Formula, Symmetry, Case, Theory, Remark, Result
adlayer of TiCp on Si-terminated C49-TiSi2(021) (axes a < c < b), -, surface cell area 1.9 nm², r2SCAN+rVV10//rev-vdW-DF2, "not checked against measurements; may be too high, as it was run without spin", "integral formation energy per adsorbate at 3.7 nm⁻², Ti(s)/CH₄(g)/H₂(g) references 4.06 eV; integral formation energy per adsorbate at 4.2 nm⁻², Ti(s)/CH₄(g)/H₂(g) references 4.26 eV"
bare Cu(111), -, "HfI4 adsorbed on a full inhibitor layer of butanethiol (bound by BuSH → C4H9S* + ½ H2; 6.1 per nm²), 1.48 nm² cell", optB88-vdW//r2SCAN+rVV10, not checked against measurements, "adsorption energy for molecular (undissociated) adsorption, negative if favorable -0.58 eV"
Ga1 N1, -, Si_N center, r²SCAN, the spin is unsure, μ_Si in the PAW sphere at defect charge state q = +1 0.39 Bohr magnetons; μ_Si in the PAW sphere at defect charge state q = 0 0.19 Bohr magnetons
surface dissociation step CH₂CCHCC* + * → CHCCHCC* + H* on Al/Rh-terminated RhAl(110), -, -, r2SCAN+rVV10//rev-vdW-DF2, the same calculation in rev-vdW-DF2 missed its lab check, activation barrier relative to the adsorbed reactant 0.48 eV
m-HfO₂(1̄11) fluorinated to 18.3 F atoms/nm², -, "recoil ejection of O from the surface, kick 25° from the outward normal at a random open azimuth to the O atom, which has 3 O-Hf bonds to the surface and lies 1.84 Å below the highest atom, 1.31 nm² cell at 0 K", PBEsol on r2SCAN geometries, not checked against measurements, energy to remove a neutral O atom to infinity without relaxation 10.17 eV
rutile TiO₂ supercell of 8 formula units with 1 Ti replaced by Mg and another 1 Mg added interstitially, -, "most stable configuration found, cell and ions fully relaxed, P1 symmetry, ideal rutile axes (a ≤ b)", PBEsol on r2SCAN+rVV10 geometries, not checked against measurements, "avg. Ti Born effective charge (BEC, aa component) 4.96 e; avg. Ti Born effective charge (BEC, bb component) 4.91 e; Born effective charge along c averaged over all Ti ions 6.34 e; avg. Mg Born effective charge (BEC, aa component) 2.51 e; avg. Mg Born effective charge (BEC, bb component) 2.14 e; Born effective charge along c averaged over all Mg ions 2.31 e"
"fluorinated α-Al2O3(1-102), with 8.2 terminal F and 8.2 bridging F per nm²", -, "etch step *AlF3 + HF(g) → *AlF3-F + H (on 1 O) (HF splitting its H-F bond), 1.22 nm² surface cell", HSE06-D3(BJ)//r2SCAN+rVV10, "not checked against measurements; the surface is metastable, as it has a lower form", reactant adsorption energy (negative if bound) -1.37 eV
LaIr4B4, P42/n, r2SCAN structure, r2SCAN + SOC, -, "ρ₀λ product along a (constant mean free path approximation) 66.3 ×10⁻¹⁶ Ω m²; product of bulk resistivity and electron mean free path for current along c, with constant mean free path 16.8 ×10⁻¹⁶ Ω m²; constant-mean-free-path ρλ (harmonic mean over the three principal axes) 33.4 ×10⁻¹⁶ Ω m²"
N on O's site in amorphous InGaZnO4, -, "at an O site originally bonded to Zn at 1.97 Å, In at 2.06 Å, In at 2.20 Å, In at 2.21 Å, Fermi level at the conduction band minimum, against ½N2 and ½O2", HSE, "a learned potential made the glass; not checked against measurements, and a related check on crystals missed; a single hole may be bound too weakly; one site in one model", formation energy of the defect in the 0 charge state 4.90 eV
BHCl₂* on Ni(111), -, -, detailed balance with unit sticking on RPBE//rev-vdW-DF2, the same calculation in rev-vdW-DF2 missed its lab check on binding energies, lg(k_des/s⁻¹) at T = 200 °C 12.6; lg(k_des/s⁻¹) at T = 300 °C 13.3; lg(k_des/s⁻¹) at T = 400 °C 13.8
"MoO₂Br₂* on B-precovered Mo(110), 23.2 B nm⁻²", -, surface cell area 1.12 nm², RPBE//rev-vdW-DF2, the same calculation in rev-vdW-DF2 missed its lab check on clean surfaces, binding energy to the surface (negative if bound) 0.30 eV
gas-phase reaction MoOF4 + C6H5OH → Mo(OC6H5)(OH)F4, -, "second reactant: a molecular model of a phenolic hydroxyl; surface modeled: an oxidised carbon mask, or a resist", PW6B95-D3(BJ)//ωB97X-D3(BJ), not checked against measurements, ΔH of reaction at 298 K 6.0 kJ mol⁻¹